DFT results

Task: estimate the r2SCAN+rVV10 result for the reaction H2(g) + Cl* → H* + HCl(g) (exchange with a surface group; the two bonds swap partners) at a surface Si atom on Cl-covered Si(110) (1.25 nm² cell) (remark: includes the strain of a crowded layer).
Answer: d(H-Si) of the new bond, product 1.48 angstrom